Simulation summary

Q: What does DFT-r2SCAN give for a trivalent silicon defect bonded to three oxygen atoms near the interface of SiO2 on the polar faces of 4H-SiC (4.6 Å into the amorphous SiO2 from interface 1, the Si face, (0001), of 4H-SiC against SiO2, total charge 0, reaction: Si• + HF → Si-F + H) (remark: one path at one site in one model; the released atom ends up bonded, not free; an end point may not be fully relaxed; the reactants have a lower arrangement; not checked against measurements)?
A: The energy of the initial state relative to the neutral dangling bond alone and HF in the gas is -0.22 eV.

Q: What does r2SCAN+rVV10 give for Si dangling bond back-bonded to two Si and one O near the interface of the HfO2/SiO2/Si(001) stack (0.6 Å into the Si from interface 1, the upper (001) face of Si against SiO2, total charge 0, reaction: Si• + HF → Si-F + H) (remark: one path at one site in one model; the released atom ends up bonded, not free; not checked against measurements)?
A: The energy of the initial state relative to the neutral dangling bond alone and HF in the gas is -1.15 eV, the energy of the transition state relative to the neutral dangling bond alone and HF in the gas is 0.56 eV, the energy of the final state relative to the neutral dangling bond alone and HF in the gas is -1.13 eV and the reaction energy from separated reactants to separated products is -0.21 eV.

Q: What does r2SCAN+rVV10 give for a Si dangling bond with mixed back-bonding (two O, one Si) near SiO2-covered Si(001), model 2 (0.9 Å into the amorphous SiO2 from interface 1, total charge 0, reaction: Si• + HF → Si-F + H) (remark: one path at one site in one model; the released atom ends up bonded, not free; an end point may not be fully relaxed; not checked against measurements)?
A: The energy of the initial state relative to the neutral dangling bond alone and HF in the gas is -0.46 eV and the reaction energy from separated reactants to separated products is -0.63 eV.

Task: estimate the RPBE result for a Si dangling bond (backed by two O and one Ge) near the interface of SiO2 on Ge(001) (1.1 Å into the amorphous SiO2 from interface 2, total charge 0, reaction: Si• + HF → Si-F + H) (remark: one path at one site in one model; the released atom ends up bonded, not free; not checked against measurements).
Answer: energy of the initial state relative to the neutral dangling bond alone and HF in the gas 0.06 eV, energy of the transition state relative to the neutral dangling bond alone and HF in the gas 0.10 eV and reaction energy from separated reactants to separated products -0.11 eV

Task: estimate the DFT-HSE06 result for a Si dangling bond (backed by three O) near the interface of SiO2 on Si0.75Ge0.25(001) strained to Si (3.6 Å into the amorphous SiO2 from interface 2, total charge 0, reaction: Si• + HF → Si-F + H) (remark: one path at one site in one model; the released atom ends up bonded, not free; not checked against measurements).
Answer: energy of the initial state relative to the neutral dangling bond alone and HF in the gas -0.32 eV, energy of the transition state relative to the neutral dangling bond alone and HF in the gas 0.77 eV and reaction energy from separated reactants to separated products -1.00 eV

Q: What does DFT-r2SCAN give for a Ga dangling bond (backed by three N) near the interface of SiO2 on the polar faces of GaN (0.7 Å into the GaN from interface 1, the Ga face, (0001), of GaN against SiO2, total charge 0, reaction: among the atoms of Ga• + HF, a step that breaks N-Ga, Ga-F and O-H and forms Ga-H, Ga-F and Ga-O) (remark: one path at one site in one model; not checked against measurements)?
A: The energy of the initial state relative to the neutral dangling bond alone and HF in the gas is -1.34 eV, the energy of the final state relative to the neutral dangling bond alone and HF in the gas is -0.15 eV and the reaction energy from separated reactants to separated products is 0.60 eV.

Task: estimate the HISS result for the •Si≡O3 defect near the interface of SiO2 on Si-strained Si0.5Ge0.5(001) (3.6 Å into the amorphous SiO2 from interface 2, total charge 0, reaction: Si• + HF → Si-F + H) (remark: one path at one site in one model; the released atom ends up bonded, not free; not checked against measurements).
Answer: energy of the initial state relative to the neutral dangling bond alone and HF in the gas -0.37 eV, energy of the transition state relative to the neutral dangling bond alone and HF in the gas 0.85 eV and reaction energy from separated reactants to separated products -1.14 eV

Task: estimate the DFT-r2SCAN result for a near-interface Si dangling bond with three Si back-bonds at Al2O3/Si(001) (0.9 Å into the Si from interface 1, the upper (001) face of Si against Al2O3, total charge 0, reaction: Si• + HF → Si-F + H) (remark: one path at one site in one model; the start was held apart, and is no minimum; the released atom ends up bonded, not free; the path dips below its start; not checked against measurements).
Answer: energy of the initial state relative to the neutral dangling bond alone and HF in the gas -0.38 eV

Task: estimate the DFT-r2SCAN result for a Si dangling bond (backed by three Si, a centre of the Pb family) near the interface of Si(001)/Si2N2O system (0.8 Å into the Si from interface 1, total charge 0, reaction: Si• + HF → Si-F + H) (remark: one path at one site in one model; the released atom ends up bonded, not free; an end point may not be fully relaxed; the path dips below its start; not checked against measurements).
Answer: energy of the initial state relative to the neutral dangling bond alone and HF in the gas 0.22 eV

Q: What does DFT-r2SCAN give for a Ge2Si≡Si• center near the interface of HfO2/SiO2 with Si0.75Ge0.25(001) coherently strained to Si (0.6 Å into the Si0.75Ge0.25 from interface 4, the lower (001) face of Si0.75Ge0.25 against SiO2, total charge 0, reaction: Si• + HF → Si-F + H) (remark: one path at one site in one model; the released atom ends up bonded, not free; not checked against measurements)?
A: The energy of the initial state relative to the neutral dangling bond alone and HF in the gas is -0.20 eV, the energy of the final state relative to the neutral dangling bond alone and HF in the gas is -0.32 eV and the reaction energy from separated reactants to separated products is 0.48 eV.

Q: What does HISS give for an unsaturated As bond with As, Ga and In back-bonds, one each, near the interface of Al2O3 on As-terminated In0.5Ga0.5As(001) (1.4 Å into the In0.5Ga0.5As from interface 2, the lower As-terminated (001) face of In0.5Ga0.5As against Al2O3, total charge 0, reaction: among the atoms of As• + HF, a step that breaks As-H and forms As-H) (remark: one path at one site in one model; the dangling bond's spin starts on another atom; not checked against measurements)?
A: The energy of the initial state relative to the neutral dangling bond alone and HF in the gas is -1.54 eV and the reaction energy from separated reactants to separated products is 1.98 eV.

Q: What does DFT-HSE06 give for a near-interface Si dangling bond with three Si back-bonds at HfO2/Si(001) (0.6 Å into the Si from interface 1, the upper (001) face of Si against HfO2, total charge 0, reaction: among the atoms of Si• + HF, a step that breaks Si-Si, Hf-F and O-H and forms Si-F, Si-H and O-Hf) (remark: one path at one site in one model; an end point may not be fully relaxed; not checked against measurements)?
A: The energy of the initial state relative to the neutral dangling bond alone and HF in the gas is -0.71 eV and the reaction energy from separated reactants to separated products is 0.62 eV.